cubic antiperovskite Ca3GeO, +1% biaxial strain in the (001) plane | DFT-HSE06 | onset of strong absorption (10 per μm): 1.591 eV | reflectance at 589 nm: 34.83 % | refractive index at 589 nm: 3.509 | extinction coefficient at 589 nm: 1.099 | refractive index at 193 nm: 0.891 | extinction coefficient at 193 nm: 1.390
lithium aluminum selenide in Cm | DFT-PBEsol | onset of strong absorption (10 per μm): 3.111 eV | reflectance at 589 nm: 21.00 % | refractive index at 589 nm: 2.691 | extinction coefficient at 589 nm: 0.047 | refractive index at 193 nm: 2.179 | extinction coefficient at 193 nm: 2.082
manganese selenide in P-3m1, +2% biaxial strain in the (0001) plane | TPSSh | onset of strong absorption (10 per μm): 2.947 eV | reflectance at 589 nm: 21.56 % | refractive index at 589 nm: 2.734 | extinction coefficient at 589 nm: 0.000 | refractive index at 193 nm: 2.215 | extinction coefficient at 193 nm: 1.191; vs experiment: unstrained MnSe (cubic, Fm-3m): refractive index = 2.697
H4PdO2I2 in Pmna, at 2.5 GPa | r2SCAN+rVV10 | onset of strong absorption (10 per μm): 0.994 eV | reflectance at 589 nm: 24.45 % | refractive index at 589 nm: 2.720 | extinction coefficient at 589 nm: 0.750 | refractive index at 193 nm: 2.298 | extinction coefficient at 193 nm: 0.757
BaGeAs2O8 in C2/m | HSE12 | onset of strong absorption (10 per μm): 6.811 eV | reflectance at 589 nm: 7.041 % | refractive index at 589 nm: 1.722 | extinction coefficient at 589 nm: 0.000 | refractive index at 193 nm: 2.011 | extinction coefficient at 193 nm: 0.055
zinc oxide in P3m1, +3.6% biaxial strain in the (0001) plane | DFT-PBEsol | onset of strong absorption (10 per μm): 2.405 eV | reflectance at 589 nm: 14.43 % | refractive index at 589 nm: 2.129 | extinction coefficient at 589 nm: 0.401 | refractive index at 193 nm: 2.005 | extinction coefficient at 193 nm: 0.724; vs experiment: unstrained ZnO (P63mc): refractive index = 1.99 (powder, at 589 nm, average index)
thoreaulite (Ta2SnO6) | DFT-r2SCAN | onset of strong absorption (10 per μm): 3.086 eV | reflectance at 589 nm: 19.21 % | refractive index at 589 nm: 2.561 | extinction coefficient at 589 nm: 0.000 | refractive index at 193 nm: 2.174 | extinction coefficient at 193 nm: 1.563; vs experiment: refractive index = 2.388 (at 589 nm, least principal value)
Sn4HfS4Se6 in P3m1, +1% biaxial strain in the (0001) plane | r2SCAN+D3(BJ) | onset of strong absorption (10 per μm): 2.105 eV | reflectance at 589 nm: 32.19 % | refractive index at 589 nm: 3.556 | extinction coefficient at 589 nm: 0.468 | refractive index at 193 nm: 2.178 | extinction coefficient at 193 nm: 2.585
Na4AlGaF10 in C2/m, +1.8% shear strain between [100] and [010] | DFT-r2SCAN | onset of strong absorption (10 per μm): 7.979 eV | reflectance at 589 nm: 2.086 % | refractive index at 589 nm: 1.338 | extinction coefficient at 589 nm: 0.000 | refractive index at 193 nm: 1.427 | extinction coefficient at 193 nm: 0.000
In2GeF4 in I4/mmm | evGW0@r2SCAN | onset of strong absorption (10 per μm): 3.166 eV | reflectance at 589 nm: 19.16 % | refractive index at 589 nm: 2.557 | extinction coefficient at 589 nm: 0.000 | refractive index at 193 nm: 1.122 | extinction coefficient at 193 nm: 1.339
Tl2SrBaI6 in R3 | DFT-HSE06 | onset of strong absorption (10 per μm): 4.546 eV | reflectance at 589 nm: 11.26 % | refractive index at 589 nm: 2.010 | extinction coefficient at 589 nm: 0.000 | refractive index at 193 nm: 1.695 | extinction coefficient at 193 nm: 1.559
Hg3BeS4 in P-43m, at 1 GPa | rMGGAC | onset of strong absorption (10 per μm): 2.937 eV | reflectance at 589 nm: 21.76 % | refractive index at 589 nm: 2.726 | extinction coefficient at 589 nm: 0.232 | refractive index at 193 nm: 2.242 | extinction coefficient at 193 nm: 1.404
Cu2MnSiSSe3 in Cm | DFT-r2SCAN | onset of strong absorption (10 per μm): 2.262 eV | reflectance at 589 nm: 29.87 % | refractive index at 589 nm: 3.387 | extinction coefficient at 589 nm: 0.266 | refractive index at 193 nm: 2.343 | extinction coefficient at 193 nm: 1.632
hafnium germanate in I41/a, +2.4% biaxial strain in the (110) plane, other dimensions held | DFT-r2SCAN | onset of strong absorption (10 per μm): 5.072 eV | reflectance at 589 nm: 12.70 % | refractive index at 589 nm: 2.107 | extinction coefficient at 589 nm: 0.000 | refractive index at 193 nm: 2.628 | extinction coefficient at 193 nm: 0.475
rhombohedral AgBiSe2 in R-3m, at 3 GPa | DFT-HSE06 | onset of strong absorption (10 per μm): 1.921 eV | reflectance at 589 nm: 48.27 % | refractive index at 589 nm: 5.388 | extinction coefficient at 589 nm: 0.926 | refractive index at 193 nm: 0.994 | extinction coefficient at 193 nm: 1.617
LiAgBa2Te2F2 in P-4m2, +4.5% shear strain between [001] and [100] | GW (G0W0@HSE06) | onset of strong absorption (10 per μm): 4.135 eV | reflectance at 589 nm: 15.34 % | refractive index at 589 nm: 2.288 | extinction coefficient at 589 nm: 0.000 | refractive index at 193 nm: 2.048 | extinction coefficient at 193 nm: 2.117
Ag2AsOF5 in Imm2, -2% biaxial strain in the (001) plane | DD-RSH-CAM (remark: doubtful: the result may have an error that comes from the set-up or the analysis) | onset of strong absorption (10 per μm): 8.433 eV
AlGa4InAs6 in Pmm2, on the lattice of InGa4AlP6 | DFT-PBEsol | onset of strong absorption (10 per μm): 2.236 eV | reflectance at 589 nm: 37.80 % | refractive index at 589 nm: 4.162 | extinction coefficient at 589 nm: 0.346 | refractive index at 193 nm: 1.266 | extinction coefficient at 193 nm: 2.873
SnHgAg2S2Se2 in Amm2 | r2SCAN+D3(BJ) | onset of strong absorption (10 per μm): 1.581 eV | reflectance at 589 nm: 26.13 % | refractive index at 589 nm: 2.824 | refractive index at 193 nm: 2.140 | extinction coefficient at 193 nm: 1.595
tellurium disulfide in P41212 | HSE12 | onset of strong absorption (10 per μm): 2.249 eV | reflectance at 589 nm: 37.57 % | refractive index at 589 nm: 4.165 | extinction coefficient at 589 nm: 0.095 | refractive index at 193 nm: 1.462 | extinction coefficient at 193 nm: 1.884
ZnN6 in C2, at 6 GPa | r2SCAN+D4 | onset of strong absorption (10 per μm): 3.750 eV | reflectance at 589 nm: 14.86 % | refractive index at 589 nm: 2.255 | extinction coefficient at 589 nm: 0.000 | refractive index at 193 nm: 1.673 | extinction coefficient at 193 nm: 2.515
HgCd3S4 in Amm2 | DFT-PBEsol | onset of strong absorption (10 per μm): 2.289 eV | reflectance at 589 nm: 22.55 % | refractive index at 589 nm: 2.751 | extinction coefficient at 589 nm: 0.369 | refractive index at 193 nm: 2.361 | extinction coefficient at 193 nm: 1.564
Al3BNP3 in Cm, -2% biaxial strain in the (010) plane | mBEEF | onset of strong absorption (10 per μm): 3.089 eV | reflectance at 589 nm: 26.97 % | refractive index at 589 nm: 3.157 | extinction coefficient at 589 nm: 0.102 | refractive index at 193 nm: 2.221 | extinction coefficient at 193 nm: 2.748
CuPN2 in I-42d, -2.4% uniaxial strain along [001] | DFT-HSE06 | onset of strong absorption (10 per μm): 4.861 eV | reflectance at 589 nm: 14.63 % | refractive index at 589 nm: 2.239 | extinction coefficient at 589 nm: 0.000 | refractive index at 193 nm: 2.586 | extinction coefficient at 193 nm: 0.764